Crystal & Space group & Method & Result \\
\hline
BaTe2F10 & C2/c & r2SCAN+rVV10 & hole density of states mass 6.6 m_e; effective density of valence states at 300 K 4.3e+20 per cm³; distance to the next valence band 0.00 eV \\
TlOsOCl4 & C2/m & r2SCAN+rVV10 & hole density of states mass 1.1 m_e; effective density of valence states at 300 K 3e+19 per cm³; distance to the next valence band of its spin 0.06 eV \\
monoclinic PtSeS & P2$_{1}$/m & r2SCAN+rVV10 & hole density of states mass 1.5 m_e; effective density of valence states at 300 K 4.7e+19 per cm³; distance to the next valence band 0.94 eV \\
orthorhombic NbIrS$_{4}$ & Pmn2$_{1}$ & r2SCAN+rVV10 & hole density of states mass 3.6 m_e; effective density of valence states at 300 K 1.7e+20 per cm³; distance to the next valence band 0.00 eV \\
monoclinic Ca$_{5}$MgCl$_{12}$ & C2/m & r2SCAN+rVV10 & hole density of states mass 2.1 m_e; effective density of valence states at 300 K 7.5e+19 per cm³; distance to the next valence band 0.35 eV \\
orthorhombic ordered HgI$_{1.5}$Cl$_{0.5}$ & Pmm2 & r2SCAN+rVV10 & hole density of states mass 1.4 m_e; effective density of valence states at 300 K 4.1e+19 per cm³; distance to the next valence band 0.05 eV \\
monoclinic CuP$_{4}$Se$_{3}$Cl & P2$_{1}$/c & r2SCAN+rVV10 & hole density of states mass 3.6 m_e; effective density of valence states at 300 K 1.7e+20 per cm³; distance to the next valence band 0.00 eV \\
monoclinic C$_{3}$H$_{10}$I$_{3}$NO$_{3}$Pb & C2 & r2SCAN+rVV10 & hole density of states mass 2.7 m_e; effective density of valence states at 300 K 1.1e+20 per cm³; distance to the next valence band 0.03 eV \\
monoclinic SnTe$_{2}$Se$_{6}$ & C2/m & r2SCAN+rVV10 & hole density of states mass 3.2 m_e; effective density of valence states at 300 K 1.5e+20 per cm³; distance to the next valence band 0.04 eV \\
GeBr2 & Cmce & r2SCAN+rVV10 & hole density of states mass 2.1 m_e; effective density of valence states at 300 K 7.8e+19 per cm³; distance to the next valence band 0.17 eV \\
monoclinic InICl$_{2}$ & C2/m & r2SCAN+rVV10 & hole density of states mass 3.2 m_e; effective density of valence states at 300 K 1.5e+20 per cm³; distance to the next valence band 0.03 eV \\
CeY2I6 & C2/m & r2SCAN+rVV10 & hole density of states mass 11 m_e; effective density of valence states at 300 K 9.5e+20 per cm³; distance to the next valence band of its spin 0.00 eV \\
Cd2BrCl3 & Pm & r2SCAN+rVV10 & hole density of states mass 4.2 m_e; effective density of valence states at 300 K 2.2e+20 per cm³; distance to the next valence band 0.02 eV \\
monoclinic CaMg$_{2}$Br$_{6}$ & C2/m & r2SCAN+rVV10 & hole density of states mass 2.3 m_e; effective density of valence states at 300 K 8.6e+19 per cm³; distance to the next valence band 0.13 eV \\
monoclinic CoSbO$_{2}$I & P2$_{1}$/m & r2SCAN+U+rVV10 & hole density of states mass 3.1 m_e; effective density of valence states at 300 K 1.4e+20 per cm³; distance to the next valence band of its spin 0.04 eV \\
monoclinic Rb$_{3}$YU$_{2}$Te$_{6}$ & C2/m & HSE06 & hole density of states mass 7.6 m_e; effective density of valence states at 300 K 5.2e+20 per cm³ \\
monoclinic C$_{30}$H$_{32}$Cl$_{2}$Cu$_{2}$N$_{6}$O$_{2}$S$_{2}$ & C2/m & r2SCAN+rVV10 & hole density of states mass 11 m_e; effective density of valence states at 300 K 9e+20 per cm³; distance to the next valence band 0.04 eV \\
LiAgThSe3 & Cmcm & r2SCAN+rVV10 & hole density of states mass 1.2 m_e; effective density of valence states at 300 K 3.3e+19 per cm³; distance to the next valence band 0.14 eV \\
orthorhombic PrTeI & Pmmn & r2SCAN+rVV10 & hole density of states mass 0.67 m_e; effective density of valence states at 300 K 1.4e+19 per cm³; distance to the next valence band 0.42 eV \\
monoclinic RuSe$_{2}$ & P2$_{1}$/m & r2SCAN+rVV10 & hole density of states mass 1.7 m_e; effective density of valence states at 300 K 5.4e+19 per cm³; distance to the next valence band 0.70 eV \\
Sc2Se5O13 & P-1 & r2SCAN+rVV10 & hole density of states mass 3.2 m_e; effective density of valence states at 300 K 1.4e+20 per cm³; distance to the next valence band 0.15 eV \\
CaHBr2 & C2/m & r2SCAN+rVV10 & hole density of states mass 4.5 m_e; effective density of valence states at 300 K 2.4e+20 per cm³; distance to the next valence band 0.10 eV \\
MgNiCo5O12 & P1 & r2SCAN+U+rVV10 & hole density of states mass 12 m_e; effective density of valence states at 300 K 1e+21 per cm³; distance to the next valence band of its spin 0.03 eV \\
monoclinic InSbS & C2/m & r2SCAN+rVV10 & hole density of states mass 1.3 m_e; effective density of valence states at 300 K 3.5e+19 per cm³; distance to the next valence band 0.51 eV \\